First-principles data

Calculations on the reaction O-H* + WF6 → O-WF5* + HF at a full inhibitor layer of (dimethylamino)trimethylsilane (bound by SiMe3(NMe2) + H* → SiC3H9* + C2H7N; 2.8 per nm²), less one molecule per cell, on amorphous SiO2 surface with an OH density of 4.1 nm⁻² (lateral cell area: 1.45 nm²) with r2SCAN+rVV10 (remark: one patch of a glass that a learned potential made; the slab has a lower form) yield a reacting H-F distance at the transition state of 1.11 Å, a reacting W-O distance at the transition state of 2.05 Å, a reacting O-H distance at the transition state of 1.28 Å and a reacting W-F distance at the transition state of 2.16 Å.